rutile GeO2 [P42/mnm], +3.6% shear strain between [001] and [100]; r²SCAN; ΔE vs. the undeformed cell 5.952 meV per atom; shearing stress (τ) 5.683 GPa
1T-PtS$_{2}$ [No. 164], (10-10)-plane biaxial strain: +3%, cell clamped out of plane; GFN1-xTB (tight binding); ΔE vs. the undeformed cell -176.8 meV per atom; average in-plane stress (tensile positive) 3.563 GPa
K$_{5}$RbP$_{2}$ [No. 156], ε$_{biax}$ = -0.75% in the (0001) plane; Hartree-Fock; ΔE vs. the undeformed cell 0.505 meV per atom; average in-plane stress (tensile positive) -0.275 GPa
Al$_{2}$Co$_{2}$Si [No. 164], uniaxial ε_[0001] = +2%, ε$_{⊥}$ = 0; MACE-MPA-0 (machine-learned potential); ΔE vs. the undeformed cell 5.078 meV per atom; uniaxial stress σ (positive in tension) 6.067 GPa
LaNa$_{2}$O$_{6}$I [No. 148], ε$_{biax}$ = -1% in the (11-20) plane; r²SCAN; ΔE vs. the undeformed cell 1.577 meV per atom; average in-plane stress (tensile positive) -1.856 GPa
CdAs2 [I4122], -2.25% uniaxial strain along [110], other dimensions held; LDA; ΔE vs. the undeformed cell 3.278 meV per atom; uniaxial stress σ (positive in tension) -1.977 GPa
Al$_{2}$Te$_{5}$ [No. 36], (001)-plane biaxial strain: +2%, cell clamped out of plane; LDA; ΔE vs. the undeformed cell 4.884 meV per atom; average in-plane stress (tensile positive) 1.188 GPa
AlBN2 [Pm], +3.6% biaxial strain in the (100) plane, other dimensions held; r2SCAN+rVV10; ΔE vs. the undeformed cell 40.50 meV per atom; average in-plane stress (tensile positive) 18.42 GPa